{"compound": "4H-SiC", "space_group": "P63mc", "system": "Al on C's site, on the hexagonal site of C, net spin 2 μB at charge +1 and 1 μB at charge 0", "method": "r²SCAN", "remark": "the same atoms are lower as another defect; the spin is unsure; from an extrapolated curve; such barriers missed their lab check, and real ones can be far lower", "height of the crossing point above the initial-state minimum in the configuration coordinate diagram, electron capture at q = +1 [eV]": 1.14, "classical hole capture barrier at charge 0 from the configuration coordinate diagram [eV]": 0.35}
{"compound": "wurtzite AlN", "space_group": "P63mc", "system": "P on Al's site, net spin 1 μB at charge +1 and 0 μB at charge 0, in a metastable form at charge 0", "method": "DD-r2SCAN", "remark": "one charge is never the lowest (negative U); one vibration describes it poorly; such barriers missed their lab check, and real ones can be far lower", "height of the crossing point above the initial-state minimum in the configuration coordinate diagram, electron capture at q = +1 [eV]": 0.02, "nonradiative electron capture barrier in the Marcus approximation, charge state +1 before capture [eV]": 0.01, "nonradiative hole capture barrier in the Marcus approximation, charge state 0 before capture [eV]": 0.36}
{"compound": "α-aluminum(III) oxide", "space_group": "R-3c", "system": "Niᵢ, net spin 0 μB at charge 0 and 1 μB at charge -1", "method": "HISS", "remark": "one charge is never the lowest (negative U); from an extrapolated curve; such barriers missed their lab check, and real ones can be far lower", "height of the crossing point above the initial-state minimum in the configuration coordinate diagram, electron capture at q = 0 [eV]": 0.30, "nonradiative electron capture barrier in the Marcus approximation, charge state 0 before capture [eV]": 0.26}
{"compound": "alpha-quartz silicon(IV) oxide", "space_group": "P3₂21", "system": "(Zr_Si–Oᵢ) defect complex, net spin 1 μB at charge -1 and 0 μB at charge -2, in a metastable form at charge -1", "method": "DD-r2SCAN", "remark": "such barriers missed their lab check, and real ones can be far lower", "height of the crossing point above the initial-state minimum in the configuration coordinate diagram, electron capture at q = -1 [eV]": 0.73, "nonradiative electron capture barrier in the Marcus approximation, charge state -1 before capture [eV]": 0.72, "nonradiative hole capture barrier in the Marcus approximation, charge state -2 before capture [eV]": 1.75}
{"compound": "hexagonal lanthanum sesquioxide", "space_group": "P-3m1", "system": "C_La, net spin 0 μB at charge -1 and 1 μB at charge -2, in a metastable form at charge -1", "method": "HISS", "remark": "it has rearranged away from the named sites; one charge is never the lowest (negative U); the same atoms are lower as another defect; from an extrapolated curve; such barriers missed their lab check, and real ones can be far lower", "height of the crossing point above the initial-state minimum in the configuration coordinate diagram, electron capture at q = -1 [eV]": 0.04, "nonradiative electron capture barrier in the Marcus approximation, charge state -1 before capture [eV]": 0.05}
{"compound": "HfZrO4", "space_group": "Pc", "system": "N on O's site, on the O site with 2 Hf + 2 Zr neighbours at a mean 2.19 Å, net spin 1 μB at charge +4 and 0 μB at charge +3", "method": "HISS", "remark": "it has rearranged away from the named sites; one charge is never the lowest (negative U); the host also self-traps holes; such barriers missed their lab check, and real ones can be far lower", "classical hole capture barrier at charge +3 from the configuration coordinate diagram [eV]": 0.00, "nonradiative hole capture barrier in the Marcus approximation, charge state +3 before capture [eV]": 0.00}
{"compound": "beta-trisilicon tetranitride", "system": "(Si_N–Hᵢ) defect complex, on the N site with 3 Si neighbours at a mean 1.73 Å, net spin 0 μB at charge +2 and 1 μB at charge +1, in a metastable form at charge +1", "method": "HSE", "remark": "one charge is never the lowest (negative U); the pair isn't bound at some charges; such barriers missed their lab check, and real ones can be far lower", "height of the crossing point above the initial-state minimum in the configuration coordinate diagram, electron capture at q = +2 [eV]": 2.22, "nonradiative electron capture barrier in the Marcus approximation, charge state +2 before capture [eV]": 0.49, "classical hole capture barrier at charge +1 from the configuration coordinate diagram [eV]": 0.56, "nonradiative hole capture barrier in the Marcus approximation, charge state +1 before capture [eV]": 0.61}
{"compound": "β-gallium sesquioxide", "space_group": "C2/m", "system": "(Al_Ga–V_O) defect complex, on the Ga site with 6 O neighbours at a mean 2.00 Å and the O site with 4 Ga neighbours at a mean 2.01 Å, net spin 0 μB at charge +2 and 1 μB at charge +1, in a metastable form at charge +1", "method": "DD-r2SCAN", "remark": "one charge is never the lowest (negative U); it has rearranged away from the named sites; the pair isn't bound at some charges; from an extrapolated curve; such barriers missed their lab check, and real ones can be far lower", "height of the crossing point above the initial-state minimum in the configuration coordinate diagram, electron capture at q = +2 [eV]": 0.00, "nonradiative electron capture barrier in the Marcus approximation, charge state +2 before capture [eV]": 0.01}
{"compound": "bixbyite diindium trioxide", "space_group": "Ia-3", "system": "(F_O–V_In) defect complex, on the In site with 6 O neighbours at a mean 2.19 Å, net spin 1 μB at charge -1 and 0 μB at charge -2", "method": "r²SCAN", "remark": "one charge is never the lowest (negative U); such barriers missed their lab check, and real ones can be far lower", "height of the crossing point above the initial-state minimum in the configuration coordinate diagram, electron capture at q = -1 [eV]": 0.01, "nonradiative electron capture barrier in the Marcus approximation, charge state -1 before capture [eV]": 0.00}
{"compound": "rutile (titanium(IV) oxide)", "system": "Pd_Ti, net spin 1 μB at charge +1 and 0 μB at charge 0", "method": "HSE", "remark": "the same atoms are lower as another defect; depends on the cell's size; the host also self-traps holes; from an extrapolated curve; such barriers missed their lab check, and real ones can be far lower", "classical hole capture barrier at charge 0 from the configuration coordinate diagram [eV]": 0.11, "nonradiative hole capture barrier in the Marcus approximation, charge state 0 before capture [eV]": 0.10}
{"compound": "diamond-cubic germanium", "space_group": "Fd-3m", "system": "(In_Ge–V_Ge) defect complex, net spin 1 μB at charge -2 and 0 μB at charge -3", "method": "DD-r2SCAN", "remark": "it has rearranged away from the named sites; depends on the cell's size; such barriers missed their lab check, and real ones can be far lower", "height of the crossing point above the initial-state minimum in the configuration coordinate diagram, electron capture at q = -2 [eV]": 0.13, "nonradiative electron capture barrier in the Marcus approximation, charge state -2 before capture [eV]": 0.16}
{"compound": "baddeleyite-type hafnium(IV) oxide", "system": "(Si_Hf–Si_Hf) defect complex, net spin 0 μB at charge 0 and 1 μB at charge -1", "method": "HISS", "remark": "one charge is never the lowest (negative U); one vibration describes it poorly; from an extrapolated curve; such barriers missed their lab check, and real ones can be far lower", "height of the crossing point above the initial-state minimum in the configuration coordinate diagram, electron capture at q = 0 [eV]": 0.60, "nonradiative electron capture barrier in the Marcus approximation, charge state 0 before capture [eV]": 0.29}
{"compound": "sphalerite zinc monoselenide", "system": "Ag_Zn, net spin 1 μB at charge 0 and 0 μB at charge -1", "method": "r²SCAN", "remark": "from an extrapolated curve; such barriers missed their lab check, and real ones can be far lower", "classical hole capture barrier at charge -1 from the configuration coordinate diagram [eV]": 0.10}
{"compound": "zinc-blende SiGe", "space_group": "F-43m", "system": "interstitial H next to interstitial O, an ordered alloy, net spin 0 μB at charge +1 and 1 μB at charge 0, in a metastable form at charge 0", "method": "HSE", "remark": "one charge is never the lowest (negative U); one charge would lose its carrier to a band; depends on the cell's size; such barriers missed their lab check, and real ones can be far lower", "height of the crossing point above the initial-state minimum in the configuration coordinate diagram, electron capture at q = +1 [eV]": 0.01, "nonradiative electron capture barrier in the Marcus approximation, charge state +1 before capture [eV]": 0.01}
{"compound": "baddeleyite (zirconium(IV) oxide)", "system": "Sb_Zr, net spin 1 μB at charge 0 and 0 μB at charge -1", "method": "HISS", "remark": "one charge is never the lowest (negative U); the host also self-traps holes; such barriers missed their lab check, and real ones can be far lower", "classical hole capture barrier at charge -1 from the configuration coordinate diagram [eV]": 1.24, "nonradiative hole capture barrier in the Marcus approximation, charge state -1 before capture [eV]": 0.81}
{"compound": "zinc blende indium monophosphide", "space_group": "F-43m", "system": "As_In, net spin 0 μB at charge +2 and 1 μB at charge +1", "method": "DD-r2SCAN", "remark": "from an extrapolated curve; such barriers missed their lab check, and real ones can be far lower", "height of the crossing point above the initial-state minimum in the configuration coordinate diagram, electron capture at q = +2 [eV]": 0.40}